Task: estimate the r2SCAN shifted to the HSE06 gap result for LiLuPdSi (F-43m).
Answer: direct absorption at 589 nm 36 per μm and efficiency of an ideal solar cell 0.5 μm thick by direct absorption 14.9 %

Q: What does r2SCAN+U+rVV10 shifted to the HSE06 gap give for VBr4 (P-42m)?
A: The direct absorption at 589 nm is 3.4 per μm and the efficiency of an ideal solar cell 0.5 μm thick by direct absorption is 14.4 %.

Q: What does r2SCAN+U shifted to the HSE06 gap give for monoclinic Sr$_{3}$Ti$_{5}$O$_{12}$ (C2/c)?
A: The direct absorption at 589 nm is 0.00 per μm and the efficiency of an ideal solar cell 0.5 μm thick by direct absorption is 11.8 %.

Task: estimate the r2SCAN+rVV10 shifted to the HSE06 gap result for antiperovskite K$_{3}$OI.
Answer: direct absorption at 589 nm 0.00 per μm and efficiency of an ideal solar cell 0.5 μm thick by direct absorption 12.8 %

Task: estimate the r2SCAN shifted to the HSE06 gap result for cubic Rb$_{4}$KPu$_{3}$O$_{12}$ (Im$\bar{3}$m).
Answer: direct absorption at 589 nm 0.00 per μm and efficiency of an ideal solar cell 0.5 μm thick by direct absorption 10.6 %

Q: What does r2SCAN+rVV10 shifted to the HSE06 gap give for Bi2MnS4 (Fd-3m)?
A: The direct absorption at 589 nm is 0.00 per μm and the efficiency of an ideal solar cell 0.5 μm thick by direct absorption is 7.8 %.

Task: estimate the r2SCAN shifted to the HSE06 gap result for cubic FeSc$_{2}$S$_{4}$ (Fd$\bar{3}$m).
Answer: direct absorption at 589 nm 0.00 per μm and efficiency of an ideal solar cell 0.5 μm thick by direct absorption 8.3 %

Task: estimate the r2SCAN+rVV10 shifted to the HSE06 gap result for cubic Cs$_{2}$PuBr$_{6}$ (Fm$\bar{3}$m).
Answer: direct absorption at 589 nm 0.00 per μm and efficiency of an ideal solar cell 0.5 μm thick by direct absorption 7.8 %

Task: estimate the r2SCAN shifted to the HSE06 gap result for cubic K$_{4}$Pu$_{3}$ZrO$_{12}$ (Im$\bar{3}$m).
Answer: direct absorption at 589 nm 0.00 per μm and efficiency of an ideal solar cell 0.5 μm thick by direct absorption 7.4 %

Q: What does r2SCAN+U+rVV10 shifted to the HSE06 gap give for cubic Cs$_{2}$GaVCl$_{6}$ (Fm$\bar{3}$m)?
A: The direct absorption at 589 nm is 0.031 per μm and the efficiency of an ideal solar cell 0.5 μm thick by direct absorption is 4.7 %.

Task: estimate the r2SCAN shifted to the HSE06 gap result for cubic Yb$_{2}$ScNbO$_{6}$ (Fm$\bar{3}$m).
Answer: direct absorption at 589 nm 19 per μm and efficiency of an ideal solar cell 0.5 μm thick by direct absorption 24.4 %

Task: estimate the r2SCAN shifted to the HSE06 gap + spin-orbit coupling result for cubic SrCaAuBi (F$\bar{4}$3m).
Answer: direct absorption at 589 nm 71 per μm and efficiency of an ideal solar cell 0.5 μm thick by direct absorption 0.3 %

Task: estimate the r2SCAN+rVV10 shifted to the HSE06 gap result for cubic CoHf$_{6}$Br$_{15}$ (Im$\bar{3}$m).
Answer: direct absorption at 589 nm 5.6 per μm and efficiency of an ideal solar cell 0.5 μm thick by direct absorption 22.7 %

Task: estimate the r2SCAN shifted to the HSE06 gap result for sulvanite Cu$_{3}$VS$_{4}$ (P$\bar{4}$3m).
Answer: direct absorption at 589 nm 0.00 per μm and efficiency of an ideal solar cell 0.5 μm thick by direct absorption 9.2 %

Q: What does r2SCAN+U shifted to the HSE06 gap give for cubic RaSrMnAmO$_{6}$ (F$\bar{4}$3m)?
A: The direct absorption at 589 nm is 0.00 per μm and the efficiency of an ideal solar cell 0.5 μm thick by direct absorption is 7.3 %.

Q: What does r2SCAN+U+rVV10 shifted to the HSE06 gap give for cubic Fr$_{2}$WI$_{6}$ (Fm$\bar{3}$m)?
A: The direct absorption at 589 nm is 5.9 per μm and the efficiency of an ideal solar cell 0.5 μm thick by direct absorption is 24.1 %.

Task: estimate the r2SCAN shifted to the HSE06 gap + spin-orbit coupling result for cubic KBaHgBi (F$\bar{4}$3m).
Answer: direct absorption at 589 nm 66 per μm and efficiency of an ideal solar cell 0.5 μm thick by direct absorption 24.0 %

Q: What does r2SCAN+rVV10 shifted to the HSE06 gap give for cubic Tm$_{2}$MgSe$_{4}$ (Fd$\bar{3}$m)?
A: The direct absorption at 589 nm is 0.00 per μm and the efficiency of an ideal solar cell 0.5 μm thick by direct absorption is 3.8 %.

Task: estimate the r2SCAN shifted to the HSE06 gap result for Ba2CaCrO6 (Fm-3m).
Answer: direct absorption at 589 nm 2.2 per μm and efficiency of an ideal solar cell 0.5 μm thick by direct absorption 21.9 %

Q: What does r2SCAN shifted to the HSE06 gap + spin-orbit coupling give for Fr2TlSbI6 (Fm-3m)?
A: The direct absorption at 589 nm is 21 per μm and the efficiency of an ideal solar cell 0.5 μm thick by direct absorption is 5.9 %.

Task: estimate the r2SCAN+rVV10 shifted to the HSE06 gap result for TbPdBi (F-43m).
Answer: direct absorption at 589 nm 43 per μm and efficiency of an ideal solar cell 0.5 μm thick by direct absorption 5.5 %

Task: estimate the r2SCAN shifted to the HSE06 gap + spin-orbit coupling result for antifluorite Li$_{2}$Po.
Answer: direct absorption at 589 nm 1.7 per μm and efficiency of an ideal solar cell 0.5 μm thick by direct absorption 21.0 %

Task: estimate the r2SCAN shifted to the HSE06 gap result for cubic Sr$_{2}$CaRhO$_{6}$ (Fm$\bar{3}$m).
Answer: direct absorption at 589 nm 51 per μm and efficiency of an ideal solar cell 0.5 μm thick by direct absorption 18.2 %

Task: estimate the r2SCAN shifted to the HSE06 gap result for BiRhSe (P213).
Answer: direct absorption at 589 nm 73 per μm and efficiency of an ideal solar cell 0.5 μm thick by direct absorption 18.2 %

Q: What does r2SCAN shifted to the HSE06 gap + spin-orbit coupling give for cubic Fr$_{2}$AgAlI$_{6}$ (Fm$\bar{3}$m)?
A: The direct absorption at 589 nm is 4.0 per μm and the efficiency of an ideal solar cell 0.5 μm thick by direct absorption is 12.8 %.

Q: What does r2SCAN+U shifted to the HSE06 gap give for K2FePuO6 (Fm-3m)?
A: The direct absorption at 589 nm is 0.00 per μm and the efficiency of an ideal solar cell 0.5 μm thick by direct absorption is 11.0 %.

Q: What does r2SCAN shifted to the HSE06 gap give for cubic Ba$_{2}$ZnRhO$_{6}$ (Fm$\bar{3}$m)?
A: The direct absorption at 589 nm is 27 per μm and the efficiency of an ideal solar cell 0.5 μm thick by direct absorption is 25.5 %.

Q: What does r2SCAN shifted to the HSE06 gap give for BeCr2S4 (Fd-3m)?
A: The direct absorption at 589 nm is 0.00 per μm and the efficiency of an ideal solar cell 0.5 μm thick by direct absorption is 12.0 %.

Q: What does r2SCAN shifted to the HSE06 gap give for cubic NaCaMnH$_{6}$ (F$\bar{4}$3m)?
A: The direct absorption at 589 nm is 0.00 per μm and the efficiency of an ideal solar cell 0.5 μm thick by direct absorption is 3.3 %.

Task: estimate the r2SCAN+rVV10 shifted to the HSE06 gap result for vacancy-ordered double perovskite Cs$_{2}$PdBr$_{6}$.
Answer: direct absorption at 589 nm 3.8 per μm and efficiency of an ideal solar cell 0.5 μm thick by direct absorption 14.8 %

Q: What does r2SCAN shifted to the HSE06 gap give for cubic Ra$_{2}$GdOsO$_{6}$ (Fm$\bar{3}$m)?
A: The direct absorption at 589 nm is 0.16 per μm and the efficiency of an ideal solar cell 0.5 μm thick by direct absorption is 7.5 %.

Task: estimate the r2SCAN shifted to the HSE06 gap result for cubic ZnRh$_{2}$Se$_{4}$ (Fd$\bar{3}$m).
Answer: direct absorption at 589 nm 21 per μm and efficiency of an ideal solar cell 0.5 μm thick by direct absorption 24.4 %